Antimony on the zinc site (Sb_Zn) in orthorhombic CdZnSeTe (space group I212121, #24) (1 of 8 replaced) was studied in r²SCAN, where its energy of substitution equals 3.0 eV. Ca substituting for Mg in MgGd3O (space group R-3m) (1 in 6) was studied in GGA-PBEsol, where its energy of substitution equals 1.1 eV. Within HSE12s, tetragonal Ru2CuAl3 (space group P4/nmm, #129) is found to have a calculated band gap of 0.0 eV. Within LDA, cubic Ba2CaFeO6(110) (space group Fm-3m, #225) (film 11.5 angstroms in thickness) is found to have an electron work function of 5.0 eV. rhombohedral Y8C3N (space group R-3m, #166) was studied in r²SCAN, where its lattice parameter a equals 7.179 Å, its lattice parameter c equals 18.17 Å, its density ρ equals 4.677 g/cm^3, its mean nearest-neighbour distance equals 2.470 Å and its mean nearest-neighbour (NN) distance of yttrium for a coordination number of 3 equals 2.473 Å. Within r2SCAN+rVV10, N substituting for O (site 2 of 2) in a sheet of MoO2Cl2 (1 in 8) is found to have a net magnetic moment of the simulation cell (spin only) of 1 μ_B and a largest atomic spin magnetic moment of 0.400 μ_B. Within optB88-vdW, monoclinic MgAgInSe3(010) (space group Cm, #8) (film 8.5 angstroms in thickness) is found to have an electron affinity (EA) of 4.3 eV. In experiments on Pt (Fm-3m), the work function is 5.5 eV (single crystal, (110) face). The (110) surface of Pt (space group I4/mmm) (11.9 Å film) was studied in r2SCAN+SOC, where its electron work function equals 5.6 eV. Within PET-MAD-S 1.6 (machine-learned potential), Cu2BeGeSe3Te (space group Cm) is found to have an average volume per atom of 22 Å³ per atom. Within r²SCAN, tetragonal Mg4ZnSn3 (space group P4/mmm, #123) is found to have a formation energy of -0.1 eV per atom. A neutral zirconium vacancy (V_Zr) (12-fold site) in cubic Zr4N (space group Pm-3m, #221) (nitrogen-rich, 40 atoms/cell) was studied in r2SCAN+SOC (remark: doubtful), where its formation enthalpy equals 1.3 eV. Within HSE, orthorhombic K2Pd3Te4(001) (space group Fmmm, #69) (film 13.5 angstroms in thickness) is found to have a calculated band gap of 1.1 eV. As measured, undoped Si3N4 (amorphous) has a band gap of 5.0 eV (approximate value). Within HSE06+SOC, Ag substituting for Si in β-Si3N4 (space group P63/m) (1 in 18) is found to have a calculated widest DOS gap near the Fermi level EF of 3.977 eV, a calculated E_LUMO − E_HOMO of 0.941 eV, a net magnetic moment of the simulation cell (spin only) of 2.989 μ_B, a largest atomic spin magnetic moment of 0.683 μ_B and a maximum magnitude of the site-projected orbital moment of 0.072 μ_B. Within r²SCAN, orthorhombic PtPd5GeSi2(010) (space group Amm2, #38) (film 22.3 angstroms in thickness) is found to have a calculated band gap of 0.0 eV. Within GGA-PBEsol, hexagonal BaAgBi(11-20) (space group P-6m2, #187) (film 12.2 angstroms in thickness) is found to have an electron work function of 3.3 eV. A lead substitutional (Pb_Cr) in bcc chromium (1 of 32 replaced) was studied in r²SCAN, where its DOS near EF (about ±0.4 eV) equals 0.667 states/eV per atom. Within mBEEF, a (110) slab of MgSbSe2Br (around 11 Å in thickness, indices relative to the ordered structure's axes) is found to have an electron affinity (EA) of 4.3 eV. chalcopyrite CdSiAs2 (space group I-42d) was studied in GGA-PBEsol, where its average volume per atom equals 24 Å³ per atom. Within HSE, tetragonal La4HfAs5(100) (space group I4, #79) (film 9.4 angstroms in thickness) is found to have a calculated band gap of 0.0 eV. Within HISS+SOC, TiRhCuSn (space group F-43m) is found to have a calculated minimum direct band gap of 1.582 eV. Within r²SCAN, Cu substituting for Au in PdAuSn (space group I4mm) (1 in 9) is found to have an energy of substitution of 0.2 eV. As measured, AgGaS2 (I-42d) has a band gap of 2.73 eV (direct). orthorhombic silver gallium sulfide (space group Pmn21, #31) was studied in r²SCAN (remark: doubtful: the gap is so narrow that the bands may be crossed or inverted), where its calculated minimum direct band gap equals 0.233 eV. Within LDA, bromine on the fluorine site (Br_F) (site 1 of 3) in a sheet of In3SeF7 (1 of 21 replaced) (remark: doubtful) is found to have an ionization potential of 7.7 eV. Pd6ZnSi (space group I4/mmm) was studied in HSE, where its DOS near EF (about ±0.2 eV) equals 0.334 states/eV per atom. hexagonal Nb2RhAl3 (space group P63/mmc, #194) was studied in GGA-PBEsol, where its average volume per atom equals 15 Å³ per atom. Within GGA-PBEsol, tetragonal TiTa2Si2 (space group P4/mbm, #127) (remark: without LO-TO splitting) is found to have a highest optical phonon frequency at Γ of 497 cm-1. Within DD-RSH-CAM, a neutral O vacancy (site 4 of 4) in TiGe3O8 (space group P2/m) (48-atom cell) is found to have a calculated widest DOS gap near the Fermi level EF of 3.419 eV and a calculated E_LUMO − E_HOMO of 3.419 eV. Within MVS, tetragonal VMo2 (space group I4/mmm, #139) is found to have a DOS near EF (about ±0.2 eV) of 0.475 states/eV per atom and an average Fermi velocity of 7.092 10⁵ m/s. tetragonal Hf3Mn2Pd (space group P4/mmm, #123) was studied in r2SCAN+rVV10, where its calculated band gap equals 0.0 eV. Within r²SCAN, cubic Pd4Al7Co (space group Fd-3m, #227) (distant dopant pair) is found to have a shortest Co–Co distance of 5.091 Å. Within r2SCAN+rVV10, a two-dimensional structure of monoclinic TeSe2 (space group C2/m, #12) (3 monolayers) is found to have an electron affinity (EA) of 4.1 eV. A neutral phosphorus vacancy (V_P) in rhombohedral RbNa2Cu3P2 (space group R-3m, #166) (32-atom cell, μi = μi(pure element)) was studied in r2SCAN+SOC (remark: doubtful: it includes the strain energy of another functional's geometry), where its formation enthalpy equals 3.4 eV.